{"formula": "diffusion of subsurface B toward the Ru(0001) surface", "case": "1.7 at./nm² of B, subsurface-to-surface migration between the most stable sites, starting depth up to 2.15 Å", "xc": "r²SCAN+rVV10 on rescaled rev-vdW-DF2 geometries", "remark": "not checked against measurements", "overall activation energy (no ZPE) [eV]": 1.11}
{"formula": "diffusion of subsurface N toward the Rh(111) surface", "case": "N adlayer at 5.3 at./nm² (3 at./cell), only the most weakly held atom starting below the surface, from its energetically preferred site within a depth of 2.15 Å to its preferred surface site", "xc": "r²SCAN+rVV10 on rescaled rev-vdW-DF2 geometries", "remark": "not checked against measurements; the slab may have a lower magnetic state", "overall activation energy (no ZPE) [eV]": 0.67}
{"formula": "amorphous SiO2 (4.1 OH/nm²)", "case": "etch step (*O)3Si(OH) + HF(g) + NH3(g) → (*O)2SiF(OH) + *OH + NH3(g) (HF breaking the Si-O back bond, with NH3 as the proton's relay), four-coordinate silicon site, initial bond distances to oxygen 1.60, 1.63, 1.64 and 1.64 Å, 1.45 nm² cell", "xc": "r²SCAN+rVV10", "remark": "this method missed its lab check on barriers; a better way to the gas may need less; a higher saddle may lie on the way; one patch of a glass that a learned potential made; one site of one small amorphous model; the saddle covers only a later part of the step; the surface is metastable, as it has a lower form", "overall energy barrier, desorption included (largest energy rise from any state to any later state) [eV]": 0.91}
{"formula": "fluorinated monoclinic HfO2(-111), with 18.3 F per nm²", "case": "ligand transfer F* + GeCl4 → Cl* + GeFCl3, which hands Cl to a top Hf atom (originally bonded to 5 F and 3 O), 1.31 nm² cell", "xc": "ωB97M-V//r²SCAN+rVV10", "remark": "r2SCAN+rVV10 missed its lab check on barriers; other bonds change too; the product has a lower form; the starting site has a lower form; the surface is metastable, as it has a lower form", "overall energy barrier, desorption included (largest energy rise from any state to any later state) [eV]": 1.85}
{"formula": "β-Si3N4(0001) with 6.0 NH2 and 6.0 NH per nm²", "case": "reaction N-SiH2I* + NH2 → N-SiH2(NH2)* + I (ligand's substitution by a radical; following N-H* + SiH2I2 → N-SiH2I* + HI; the grafted Si is bonded to one NH of the surface), 1.50 nm² cell", "xc": "RPBE//r²SCAN+rVV10", "remark": "not checked against measurements; no saddle was found", "overall activation energy (maximum energy increase from any state to any later state, including desorption) [eV]": 0.17}
{"formula": "(2×1)-reconstructed Si(100) carrying one H on every dimer atom", "case": "etch step (*Si)2(*SiH)SiH + F(g) → (*Si)2(*SiH)Si• + HF(g) (F• taking H), cell area 1.18 nm²", "xc": "HSE06-D3(BJ)//r²SCAN+rVV10 with a CCSD(T) cluster correction", "remark": "this method missed its lab check on barriers; no saddle was found; semilocal DFT tends to lower or remove radicals' barriers", "overall energy barrier, desorption included (largest energy rise from any state to any later state) [eV]": 0.09}
{"formula": "inward hopping of H at the Mo (110) facet", "case": "most weakly bound atom of a 14.3 atoms/nm² H adlayer (8 per cell), the rest remaining adsorbed, from its most stable subsurface site within 2.15 Å of the surface to its most stable site at a depth of 2.15–4.3 Å", "xc": "rev-vdW-DF2", "remark": "not checked against measurements", "overall activation energy (no ZPE) [eV]": 0.44, "ZPE(TS) − ZPE(IS) [eV]": -0.04, "prefactor of the rate constant at 300 °C [s⁻¹]": 1.1e+13}
{"formula": "inward diffusion of F at the Si-terminated tetragonal MoSi2(112) surface", "case": "1.2 F atoms/nm², from its most stable site up to 2.15 Å deep to that 2.15 to 4.3 Å deep", "xc": "RPBE on rescaled rev-vdW-DF2 geometries", "remark": "not checked against measurements; a host atom moved far off its site", "overall activation energy (no ZPE) [eV]": 2.85}
{"formula": "O in-diffusion at Al/Sc-terminated Al3Sc(111)", "case": "4.6 O/nm² (4/cell), weakest-bound adatom, surface → subsurface (≤ 2.15 Å deep), most stable site of each, rest on the surface", "xc": "RPBE on rescaled rev-vdW-DF2 geometries", "remark": "not checked against measurements", "overall activation energy (no ZPE) [eV]": 0.88}
{"formula": "Ir(111) + 1.0 Br nm⁻² (terrace)", "case": "etch step *Ir + *Br → IrBr(g) (the Ir is an adatom, and takes Br from the terrace), cell area 1.02 nm²", "xc": "r²SCAN+rVV10", "remark": "not checked against measurements; the open-shell product is less sure", "overall energy barrier, desorption included (largest energy rise from any state to any later state) [eV]": 5.45}
{"formula": "Si0.5Ge0.5(100) 2×1 with a single F bonded to each dimer atom", "case": "etch step (*Ge)2(*SiF)GeF → the surface without it + GeF2(g) (GeF2 leaving, with its neighbour's F), cell area 1.22 nm²", "xc": "rev-vdW-DF2//r²SCAN+rVV10", "remark": "r2SCAN+rVV10 missed its lab check on barriers; for the first to leave a perfect terrace; one random arrangement of the alloy", "overall energy barrier, desorption included (largest energy rise from any state to any later state) [eV]": 3.57}
{"formula": "diffusion of subsurface C toward the Ta(110) surface", "case": "1.6 at./nm² of C, subsurface-to-surface migration between the most stable sites, starting depth up to 2.15 Å", "xc": "RPBE on rescaled rev-vdW-DF2 geometries", "overall activation energy (no ZPE) [eV]": 1.21}
{"formula": "inward diffusion of H at the Ni-terminated δ-Ni2Si(100) surface", "case": "axes b < a < c, 1.9 H atoms/nm², from its most stable site up to 2.15 Å deep to that 2.15 to 4.3 Å deep", "xc": "rev-vdW-DF2", "remark": "not checked against measurements", "overall activation energy (no ZPE) [eV]": 0.59, "ZPE(TS) − ZPE(IS) [eV]": -0.02, "prefactor of the rate constant at 300 °C [s⁻¹]": 1e+13}